Computed values

compound; system; method; remark; initial-state Bader charge of C (no core hole) [e]; C Bader charge (core-hole state, incl. hole charge) [e]; adsorbate Bader electron gain in the core-hole state (overstates charge transfer)
amorphous SiO2 bearing 4.1 OH groups per square nanometer; "C atom (in C3H8ClOSi; bonded to 2 H and 2 C) of the adsorbed product of the step O-Si(nPr)Cl2* + H2O → O-Si(nPr)Cl(OH)* + HCl (earlier: Si(nPr)Cl3 binds at O-H and loses Cl as HCl), at a coverage of 0.69/nm²"; r2SCAN on r2SCAN+rVV10 geometries; "one small patch, and a learned potential made the glass; the surface is metastable, as it has a lower form; the product may have lower forms"; 0.07; -1.06; 0.05